DFT results

Within HISS, hexagonal BaBe3O4 (space group P-62c, hexagonal) is found to have a calculated Eg (HISS) of 6.64 eV and an offset of the lowest direct gap above the band gap calculated with HISS of 0.10 eV.
Within HISS, monoclinic KHgSbS3 (space group P2_1/c, monoclinic) is found to have a calculated Eg (HISS) of 2.47 eV and an offset of the lowest direct gap above the band gap calculated with HISS of 0.42 eV.